Calculated properties

ZnTe (space group F-43m), Ge on Zn's site, neutral, 1e20 defects/cm³ | PBEsol (partly with r²SCAN force constants) + T-matrix and Boltzmann transport (remark: the same calculation in r2SCAN missed its lab check; from a small supercell, whose images affect the defect strongly) | lattice thermal conductivity at room temperature with a boundary scattering length of 20 nm 2.24 W/m-K | lattice thermal conductivity at room temperature with a boundary scattering length of 100 nm 3.84 W/m-K | lattice thermal conductivity at room temperature with a boundary scattering length of 1000 nm 5.61 W/m-K